DFT results

- Ruddlesden-Popper phase Sr5Ti4O13 with 2 Ba substituted for Sr in a cell of 2 formula units, lowest arrangement found, stress-free, space group Cm, the ideal Ruddlesden-Popper cell's axes a ≤ b: PBEsol on r2SCAN+rVV10 geometries (remark: not checked against measurements) a-axis Born effective charge averaged over the Sr atoms 2.46 e, average Sr Born charge Z* parallel to b 2.46 e, mean strontium Born dynamical charge along c 2.75 e, a-axis Born effective charge averaged over the Ba atoms 2.82 e, average Ba Born charge Z* parallel to b 2.82 e, mean barium Born dynamical charge along c 2.45 e